First-principles data

When the band of the Si-O stretch of O bonded to Mg and Si (the higher in wavenumber of 2 such; one mode per cell) at the reacting site before the step Mg-O-H* + HfCl4 → Mg-O-HfCl3* + HCl (earlier: MgCp2 binds at O-H and loses Cp as CpH, then H2O replaces the grafted group's Cp with OH, releasing CpH) on SiO₂(101) (α-cristobalite, 4.9 single silanols/nm²) (1.6 nm² per periodic cell) is calculated with r2SCAN+rVV10 (remark: other bonds also changed, which the equation doesn't show), the mean length of the stretching bonds is 1.575 Å and the Cartesian force constant between the bond's two atoms (along the bond) is 35.7 eV/Å².